Within r²SCAN+rVV10, glassy 60SiO$_2$-40SrO (mol%) (remark: a learned potential made the glass) is found to have a harmonic specific heat at 100 K of 0.250 kJ/(kg K), a harmonic specific heat at 150 K of 0.358 kJ/(kg K), a harmonic specific heat at 200 K of 0.442 kJ/(kg K), a harmonic specific heat at 250 K of 0.509 kJ/(kg K), a harmonic specific heat at 300 K of 0.564 kJ/(kg K) and a harmonic specific heat at 400 K of 0.643 kJ/(kg K). glassy 80.2La$_2$O$_3$-8.5Ta$_2$O$_5$-11.3HfO$_2$ (mol%) was studied in r²SCAN+rVV10 (remark: a learned potential made the glass), where its harmonic specific heat at 500 K equals 0.357 kJ/(kg K) and its harmonic specific heat at 600 K equals 0.364 kJ/(kg K). melt-quenched amorphous Co$_{61}$Ga$_{20}$Zr$_{19}$ was studied in r²SCAN (remark: a learned potential made the glass), where its harmonic specific heat at 100 K equals 0.231 kJ/(kg K), its harmonic specific heat at 150 K equals 0.293 kJ/(kg K), its harmonic specific heat at 200 K equals 0.323 kJ/(kg K), its harmonic specific heat at 250 K equals 0.338 kJ/(kg K), its harmonic specific heat at 300 K equals 0.347 kJ/(kg K) and its harmonic specific heat at 400 K equals 0.357 kJ/(kg K). Within r²SCAN+rVV10, glassy Si$_{0.9}$Mg$_{0.1}$O$_{1.267}$N$_{0.422}$ (remark: a learned potential made the glass) is found to have a harmonic specific heat at 500 K of 0.975 kJ/(kg K) and a harmonic specific heat at 600 K of 1.04 kJ/(kg K). glassy 76Al$_2$O$_3$-24Ta$_2$O$_5$ (mol%) was studied in r²SCAN+rVV10 (remark: a learned potential made the glass), where its harmonic specific heat at 100 K equals 0.165 kJ/(kg K), its harmonic specific heat at 150 K equals 0.272 kJ/(kg K), its harmonic specific heat at 200 K equals 0.365 kJ/(kg K), its harmonic specific heat at 250 K equals 0.440 kJ/(kg K), its harmonic specific heat at 300 K equals 0.498 kJ/(kg K) and its harmonic specific heat at 400 K equals 0.579 kJ/(kg K). Within r²SCAN+rVV10, glassy 87.6SiO$_2$-6.7B$_2$O$_3$-5.6Al$_2$O$_3$ (mol%) (remark: a learned potential made the glass; the cells have voids) is found to have a harmonic specific heat at 100 K of 0.270 kJ/(kg K), a harmonic specific heat at 150 K of 0.422 kJ/(kg K), a harmonic specific heat at 200 K of 0.551 kJ/(kg K), a harmonic specific heat at 250 K of 0.660 kJ/(kg K), a harmonic specific heat at 300 K of 0.753 kJ/(kg K) and a harmonic specific heat at 400 K of 0.896 kJ/(kg K). Within r²SCAN+rVV10, glassy 92TiO$_2$-8PbO (mol%) (remark: a learned potential made the glass) is found to have a harmonic specific heat at 100 K of 0.218 kJ/(kg K), a harmonic specific heat at 150 K of 0.348 kJ/(kg K), a harmonic specific heat at 200 K of 0.453 kJ/(kg K), a harmonic specific heat at 250 K of 0.532 kJ/(kg K), a harmonic specific heat at 300 K of 0.591 kJ/(kg K) and a harmonic specific heat at 400 K of 0.666 kJ/(kg K). Within r²SCAN+rVV10, glassy 54.4ZnO-18.3In$_2$O$_3$-27.2ZrO$_2$ (mol%) (remark: a learned potential made the glass) is found to have a harmonic specific heat at 100 K of 0.196 kJ/(kg K), a harmonic specific heat at 150 K of 0.285 kJ/(kg K), a harmonic specific heat at 200 K of 0.352 kJ/(kg K), a harmonic specific heat at 250 K of 0.400 kJ/(kg K), a harmonic specific heat at 300 K of 0.434 kJ/(kg K) and a harmonic specific heat at 400 K of 0.476 kJ/(kg K). Within r²SCAN+rVV10, glassy As$_{33}$Se$_{53}$S$_{14}$ (remark: a learned potential made the glass) is found to have a harmonic specific heat at 100 K of 0.237 kJ/(kg K), a harmonic specific heat at 150 K of 0.284 kJ/(kg K), a harmonic specific heat at 200 K of 0.309 kJ/(kg K), a harmonic specific heat at 250 K of 0.322 kJ/(kg K), a harmonic specific heat at 300 K of 0.330 kJ/(kg K) and a harmonic specific heat at 400 K of 0.339 kJ/(kg K). glassy 47.2Al$_2$O$_3$-42.5ZnO-10.2P$_2$O$_5$ (mol%) was studied in r²SCAN+rVV10 (remark: a learned potential made the glass), where its harmonic specific heat at 100 K equals 0.244 kJ/(kg K), its harmonic specific heat at 150 K equals 0.382 kJ/(kg K), its harmonic specific heat at 200 K equals 0.499 kJ/(kg K), its harmonic specific heat at 250 K equals 0.593 kJ/(kg K), its harmonic specific heat at 300 K equals 0.669 kJ/(kg K) and its harmonic specific heat at 400 K equals 0.775 kJ/(kg K). Within r²SCAN+rVV10, amorphous Ti59Ba41 oxide (remark: a learned potential made the glass) is found to have a harmonic specific heat at 100 K of 0.212 kJ/(kg K), a harmonic specific heat at 150 K of 0.301 kJ/(kg K), a harmonic specific heat at 200 K of 0.368 kJ/(kg K), a harmonic specific heat at 250 K of 0.417 kJ/(kg K), a harmonic specific heat at 300 K of 0.453 kJ/(kg K) and a harmonic specific heat at 400 K of 0.500 kJ/(kg K). Within r²SCAN+rVV10, glassy Ge$_{39}$Sb$_{28}$Se$_{20}$Te$_{13}$ (remark: a learned potential made the glass) is found to have a harmonic specific heat at 500 K of 0.259 kJ/(kg K) and a harmonic specific heat at 600 K of 0.260 kJ/(kg K). amorphous Si85C15 at 2.364 g/cm³ was studied in r²SCAN+rVV10 (remark: a learned potential made the glass), where its harmonic specific heat at 100 K equals 0.270 kJ/(kg K), its harmonic specific heat at 150 K equals 0.443 kJ/(kg K), its harmonic specific heat at 200 K equals 0.575 kJ/(kg K), its harmonic specific heat at 250 K equals 0.670 kJ/(kg K), its harmonic specific heat at 300 K equals 0.738 kJ/(kg K) and its harmonic specific heat at 400 K equals 0.822 kJ/(kg K). glassy 59.5Bi$_2$O$_3$-27.6SiO$_2$-12.9Nb$_2$O$_5$ (mol%) was studied in r²SCAN+rVV10 (remark: a learned potential made the glass), where its harmonic specific heat at 500 K equals 0.322 kJ/(kg K) and its harmonic specific heat at 600 K equals 0.332 kJ/(kg K). Within r²SCAN+rVV10, glassy Sb$_{25}$Ge$_7$Se$_{68}$ (remark: a learned potential made the glass) is found to have a harmonic specific heat at 100 K of 0.207 kJ/(kg K), a harmonic specific heat at 150 K of 0.240 kJ/(kg K), a harmonic specific heat at 200 K of 0.255 kJ/(kg K), a harmonic specific heat at 250 K of 0.263 kJ/(kg K), a harmonic specific heat at 300 K of 0.268 kJ/(kg K) and a harmonic specific heat at 400 K of 0.273 kJ/(kg K). amorphous Ti63Al20La17 oxide was studied in r²SCAN+rVV10 (remark: a learned potential made the glass), where its harmonic specific heat at 500 K equals 0.697 kJ/(kg K) and its harmonic specific heat at 600 K equals 0.724 kJ/(kg K). Within r²SCAN+rVV10, glassy 43.9La$_2$O$_3$-56.1SiO$_2$ (mol%) (remark: a learned potential made the glass) is found to have a harmonic specific heat at 500 K of 0.477 kJ/(kg K) and a harmonic specific heat at 600 K of 0.495 kJ/(kg K). Within r²SCAN+rVV10, amorphous Ge23Sb22In6Se49 (remark: a learned potential made the glass) is found to have a harmonic specific heat at 500 K of 0.276 kJ/(kg K) and a harmonic specific heat at 600 K of 0.277 kJ/(kg K). glassy Ge$_{31}$Sb$_{11}$S$_{58}$ was studied in r²SCAN+rVV10 (remark: a learned potential made the glass), where its harmonic specific heat at 100 K equals 0.255 kJ/(kg K), its harmonic specific heat at 150 K equals 0.329 kJ/(kg K), its harmonic specific heat at 200 K equals 0.372 kJ/(kg K), its harmonic specific heat at 250 K equals 0.398 kJ/(kg K), its harmonic specific heat at 300 K equals 0.414 kJ/(kg K) and its harmonic specific heat at 400 K equals 0.432 kJ/(kg K). melt-quenched amorphous Co$_{60}$Fe$_{30}$B$_{10}$ was studied in r²SCAN (remark: a learned potential made the glass), where its harmonic specific heat at 500 K equals 0.449 kJ/(kg K) and its harmonic specific heat at 600 K equals 0.454 kJ/(kg K). Within r²SCAN+rVV10, glassy 60Ta$_2$O$_5$-23La$_2$O$_3$-17Al$_2$O$_3$ (mol%) (remark: a learned potential made the glass) is found to have a harmonic specific heat at 100 K of 0.139 kJ/(kg K), a harmonic specific heat at 150 K of 0.203 kJ/(kg K), a harmonic specific heat at 200 K of 0.253 kJ/(kg K), a harmonic specific heat at 250 K of 0.292 kJ/(kg K), a harmonic specific heat at 300 K of 0.321 kJ/(kg K) and a harmonic specific heat at 400 K of 0.359 kJ/(kg K). glassy 66.7Al$_2$O$_3$-23.8B$_2$O$_3$-9.5ZrO$_2$ (mol%) was studied in r²SCAN+rVV10 (remark: a learned potential made the glass), where its harmonic specific heat at 100 K equals 0.227 kJ/(kg K), its harmonic specific heat at 150 K equals 0.393 kJ/(kg K), its harmonic specific heat at 200 K equals 0.540 kJ/(kg K), its harmonic specific heat at 250 K equals 0.663 kJ/(kg K), its harmonic specific heat at 300 K equals 0.763 kJ/(kg K) and its harmonic specific heat at 400 K equals 0.906 kJ/(kg K). Within r²SCAN+rVV10, amorphous Si oxynitride with 52% N (remark: a learned potential made the glass) is found to have a harmonic specific heat at 100 K of 0.195 kJ/(kg K), a harmonic specific heat at 150 K of 0.347 kJ/(kg K), a harmonic specific heat at 200 K of 0.483 kJ/(kg K), a harmonic specific heat at 250 K of 0.602 kJ/(kg K), a harmonic specific heat at 300 K of 0.704 kJ/(kg K) and a harmonic specific heat at 400 K of 0.858 kJ/(kg K). Within r²SCAN, melt-quenched amorphous Co$_{60}$Hf$_{19}$B$_{16}$Si$_5$ (remark: a learned potential made the glass) is found to have a harmonic specific heat at 500 K of 0.327 kJ/(kg K) and a harmonic specific heat at 600 K of 0.332 kJ/(kg K). Within r²SCAN+rVV10, glassy SiO$_{0.138}$N$_{1.241}$ (remark: a learned potential made the glass) is found to have a harmonic specific heat at 100 K of 0.158 kJ/(kg K), a harmonic specific heat at 150 K of 0.307 kJ/(kg K), a harmonic specific heat at 200 K of 0.450 kJ/(kg K), a harmonic specific heat at 250 K of 0.576 kJ/(kg K), a harmonic specific heat at 300 K of 0.684 kJ/(kg K) and a harmonic specific heat at 400 K of 0.847 kJ/(kg K). glassy 39.7Al$_2$O$_3$-32.8Ta$_2$O$_5$-27.6HfO$_2$ (mol%) was studied in r²SCAN+rVV10 (remark: a learned potential made the glass), where its harmonic specific heat at 100 K equals 0.137 kJ/(kg K), its harmonic specific heat at 150 K equals 0.214 kJ/(kg K), its harmonic specific heat at 200 K equals 0.277 kJ/(kg K), its harmonic specific heat at 250 K equals 0.328 kJ/(kg K), its harmonic specific heat at 300 K equals 0.367 kJ/(kg K) and its harmonic specific heat at 400 K equals 0.419 kJ/(kg K). Within r²SCAN+rVV10, amorphous Si57H43 at 1.873 g/cm³ (remark: a learned potential made the glass) is found to have a harmonic specific heat at 100 K of 0.342 kJ/(kg K), a harmonic specific heat at 150 K of 0.527 kJ/(kg K), a harmonic specific heat at 200 K of 0.690 kJ/(kg K), a harmonic specific heat at 250 K of 0.820 kJ/(kg K), a harmonic specific heat at 300 K of 0.919 kJ/(kg K) and a harmonic specific heat at 400 K of 1.06 kJ/(kg K). Within r²SCAN+rVV10, glassy Sb$_{24}$Se$_{28}$Te$_{28}$S$_{20}$ (remark: a learned potential made the glass) is found to have a harmonic specific heat at 100 K of 0.199 kJ/(kg K), a harmonic specific heat at 150 K of 0.229 kJ/(kg K), a harmonic specific heat at 200 K of 0.244 kJ/(kg K), a harmonic specific heat at 250 K of 0.251 kJ/(kg K), a harmonic specific heat at 300 K of 0.256 kJ/(kg K) and a harmonic specific heat at 400 K of 0.260 kJ/(kg K). Within r²SCAN+rVV10, amorphous Si74Y15Ge11 oxide (remark: a learned potential made the glass) is found to have a harmonic specific heat at 500 K of 0.808 kJ/(kg K) and a harmonic specific heat at 600 K of 0.856 kJ/(kg K). Within r²SCAN+rVV10, glassy 21ZrO$_2$-10SiO$_2$-69TeO$_2$ (mol%) (remark: a learned potential made the glass) is found to have a harmonic specific heat at 500 K of 0.468 kJ/(kg K) and a harmonic specific heat at 600 K of 0.484 kJ/(kg K). Within r²SCAN+rVV10, glassy Ge$_{30}$Sb$_{15}$Se$_{37}$Te$_{18}$ (remark: a learned potential made the glass) is found to have a harmonic specific heat at 100 K of 0.202 kJ/(kg K), a harmonic specific heat at 150 K of 0.234 kJ/(kg K), a harmonic specific heat at 200 K of 0.248 kJ/(kg K), a harmonic specific heat at 250 K of 0.256 kJ/(kg K), a harmonic specific heat at 300 K of 0.260 kJ/(kg K) and a harmonic specific heat at 400 K of 0.264 kJ/(kg K). Within r²SCAN+rVV10, glassy Si$_{0.91}$Al$_{0.09}$O$_{0.387}$N$_{1.046}$ (remark: a learned potential made the glass) is found to have a harmonic specific heat at 500 K of 0.962 kJ/(kg K) and a harmonic specific heat at 600 K of 1.03 kJ/(kg K).